DFT results

compound, symmetry, case, functional, remark, result, experiment
bare Ru(0001), -, "ordered monolayer of the carboxylic acid C5H10O2 (R-COOH → RCOO* + ½ H2, R = butyl), 3.97 molecules per nm², 1 per cell", optB88-vdW on rev-vdW-DF2 geometries, not checked against measurements, "average reaction energy per adsorbate (uncoated surface and gas as reference, negative = favourable) -1.78 eV", -
amorphous-like RuO₂ layer on Ru(0001) with 3.8 surface OH per nm² (modelling Ru's native oxide), -, "tetrakis(dimethylamido)hafnium adsorbed, 1.57 nm² periodic slab, gas held at 10 Pa", transition-state theory on r²SCAN+rVV10, not checked against measurements; a structure isn't fully relaxed; includes a change of the surface's moments; includes a rearrangement of the surface; one patch of a glass that a learned potential made, "log10(equilibrium coverage) of the molecularly adsorbed species at 250 °C, as a fraction of sites and with reactions neglected 0.0", -
Ge(NH₂)₃⁺ + F + 2e⁻ channel in electron ionization of gaseous GeF(NH₂)₃, -, -, PBE0-D3(BJ)//ωB97X-D3(BJ), not checked against measurements, 0 K thermochemical threshold energy 11.50 eV, -
amorphous Ta2O5 with 4.7 OH per nm², -, "reaction O-H* + HfCl4 → O-HfCl3* + HCl at a full inhibitor layer of butanethiol (bound by BuSH + OH* → C4H9S* + H2O; 3.1 per nm²), 1.27 nm² cell, gas at 10 Pa", transition-state theory on optB88-vdW//r²SCAN+rVV10, not checked against measurements; an unconfirmed saddle; one patch of a glass that a learned potential made; the slab has a lower form; with estimated vibrations, "Arrhenius parameter E_a for the rate constant from the adsorbed state at 250 °C 0.74 eV; log10 of the surface reaction rate constant relative to the adsorbed state, k in s⁻¹, T = 250 °C 6.0; log10 of the reactive sticking probability at 250 °C 0.0", -
the reaction CH3CH(CH3)O* → CH3C(CH3)O* + H* on W(110), -, -, rev-vdW-DF2, not checked against measurements, reaction energy for separately adsorbed reactants and products -0.12 eV, -
tungsten silicide (WSi₂), I4/mmm, "(100) surface, axes: 3.2 × 3.2 × 7.9 Å", optB88-vdW//rev-vdW-DF2, not checked against measurements, electron work function 5.15 eV, WSi2 (I4/mmm): work function = 4.62 eV
reaction MoCp(CO)2* → MoCp(CO)* + CO* on Mo(111), -, -, harmonic transition-state theory on r²SCAN+rVV10//rev-vdW-DF2, the same calculation in rev-vdW-DF2 missed its lab check on barriers; the saddle has no imaginary mode on a rigid slab, "log10 of the forward rate constant in s⁻¹ at 200 °C 10.0; log10 of the forward rate constant in s⁻¹ at 300 °C 10.7; log10 of the forward rate constant in s⁻¹ at 400 °C 11.2; lg(k_rev/s⁻¹) at 300 °C, site-normalised, unit coverages 8.8", -
"wz-GaN:Be,Ge with 8.33% Be and 8.33% Ge as percentages of all cation sites", -, "zero stress, one Ga₄₀Be₄Ge₄N₄₈ special quasirandom structure (SQS)", HSE06, not checked against measurements, squared thickness-mode coupling factor k_t² 1.1 %, -
wurtzite AlN, -, "N vacancy complexed with H in an interstitial position, charge +1, spin 1/2, about C1 symmetry, nucleus: Al with 1 H at 1.79 Å and 3 N at 1.84 to 1.85 Å, 3.43 Å from the atom with the most spin", DD-PBE0 on HSE06 geometries, this charge is never the stable one, ²⁷Al nuclear quadrupole coupling constant (NQCC) 19.5 MHz; local spin population from Voronoi analysis 0.017 electrons, -
"amorphous mixed oxide of indium, gallium and zinc in the atomic proportions 2:1:2", -, "O atom (bonded to 2 In and 2 Zn at 1.97 to 2.15 Å), pristine structure from quench run 3", r²SCAN with semicore states, such values missed their lab check; a learned potential made the glass, ¹⁷O quadrupolar coupling constant C_Q -1.63 MHz, -
α-AlF₃(011̄2) plus one AlF₃ unit, -, "ligand transfer F* + AlCl(CH3)2 → CH3* + AlFCl(CH3), which hands CH3 to the added Al atom (originally bonded to 5 F; already with 2 CH3 in place of as many F), 1.92 nm² surface cell", r²SCAN+rVV10, -, "zero-point vibrational energy correction to the barrier from the adsorbed state -0.01 eV; zero-point energy correction to the transition-state energy, relative to the separated reactants 0.03 eV; zero-point energy correction to the pre-reaction adsorption energy 0.04 eV", -
NO adlayer on the Si-terminated MoSi₂(112) surface (tetragonal phase), -, surface cell area 1.24 nm², rev-vdW-DF2, the surface itself rearranges, work function of the adsorbate-covered surface at 3.2 per nm² 5.57 eV; Bader net charge per adsorbed species (mean) at 3.2/nm² -2.16 e; work function of the adsorbate-covered surface at 4.8 per nm² 5.91 eV; Bader net charge per adsorbed species (mean) at 4.8/nm² -2.21 e; work function of the adsorbate-covered surface at 9.7 per nm² 5.95 eV; Bader net charge per adsorbed species (mean) at 9.7/nm² -2.19 e, -
Al(CH₃)₃/Rh(211), -, -, RPBE//rev-vdW-DF2, "the same calculation in rev-vdW-DF2 missed its lab check; some starts fell apart, so it may be short-lived", energy of adsorption (negative = exothermic) -0.77 eV; formation energy w.r.t. Al(s) + CH₄(g) + H₂(g) 1.34 eV, -
wurtzite AlN with In on 8.33% of the cation sites, -, "(0001) film at -1% biaxial strain, one quasi-random Al44In4N48 cell, lowest unconstrained path found for polarization reversal in 48 formula units", r²SCAN+rVV10, not checked against measurements, switching barrier E_b 97.5 meV per formula unit, -
a-SiO₂ slab with 4.1 surface OH per nm², -, "reaction [C2H2N3]* + Ru(tmm)(CO)3 → [C2H2N3]Ru(tmm)(CO)2* + CO (Ru(tmm)(CO)3 = tricarbonyl(trimethylenemethane)ruthenium) at a full inhibitor layer of 1,2,4-triazole (bound by triazole + OH* → C2H2N3* + H2O; 3.4 per nm²), 1.45 nm² periodic slab, gas held at 10 Pa", transition-state theory on HSE06-D3(BJ)//r²SCAN+rVV10, not checked against measurements; an unconfirmed saddle; one patch of a glass that a learned potential made; the slab has a lower form; with estimated vibrations, "log10(r_net / s⁻¹) per site at 150 °C, competing reactions neglected -17.7; log10(r_net / s⁻¹) per site at 250 °C, competing reactions neglected -14.7; log10(r_net / s⁻¹) per site at 350 °C, competing reactions neglected -12.6", -
glassy HfF₄, -, "reaction Hf* + NH3(g) → Hf(NH3)* at a top Hf atom (originally bonded to 6 F), 1.39 nm² surface cell", rev-vdW-DF2//r²SCAN+rVV10, not checked against measurements; one site of one small amorphous model, ligand uptake energy (negative = exothermic) -1.54 eV, -